r2SCAN on a learned potential's paths gives migration of the Pt vacancy in LaPt2B in P6_222, #180 (path: the easiest that leads in all three directions) a migration energy for three-dimensional diffusion of 2.25 eV.
r2SCAN on a learned potential's paths gives migration of the Cu vacancy in stannite Cu2CoSnS4 (ion charge: 1, path: the easiest that leads in all three directions) a migration energy for three-dimensional diffusion of 1.36 eV.